{"formula": "BaCu2Al", "sg": "P6_3/mmc, no. 194", "case": "(10-10)-oriented surface, 11.1 Å thin film", "xc": "optPBE-vdW", "remark": "doubtful: it includes the strain energy of another functional's geometry", "surface energy [J/m²]": 1.02}
{"formula": "Ti5Zn2Ga5", "sg": "C2/m, no. 12", "xc": "DFT (r2SCAN)", "density of states within about 0.4 eV of the Fermi level [states/eV per atom]": 0.543}
{"formula": "CaAg2SnGe", "sg": "Cmcm, no. 63", "xc": "AM05", "density of states within about 0.4 eV of the Fermi level [states/eV per atom]": 0.353}
{"formula": "LuHOS", "sg": "P21/m", "xc": "MS-PBEl", "formation energy [eV per atom]": -1.96}
{"formula": "Sc6As5Se", "sg": "C2/m, no. 12", "xc": "SOGGA", "density of states within about 0.4 eV of the Fermi level [states/eV per atom]": 0.204}
{"formula": "BaLaNiRuO6", "sg": "I-4, no. 82", "xc": "DFT (r2SCAN)", "largest spin moment on one atom [μB]": 1.780}
{"formula": "TaVCu", "sg": "Cmmm", "xc": "BEEF-vdW", "computed band gap [eV]": 0.00}
{"formula": "RhPt2Zn", "sg": "R-3m, no. 166", "case": "(10-10)-oriented surface, 7.9 Å thin film", "xc": "DFT (PBEsol)", "computed band gap [eV]": 0.00}